| Formula | Symmetry | Case | Method | d_NN(In–O) at q = +1 [Å] | Displacement of In from the lattice site in charge state +1 [Å] | d_NN(In–O) at q = -1 [Å] | Displacement of In from the lattice site in charge state -1 [Å] |
|---|---|---|---|---|---|---|---|
| HfZrO4 | P21 | In on Zr's site, an ordered alloy | HSE06 | 2.07 | 0.16 | 2.09 | 0.06 |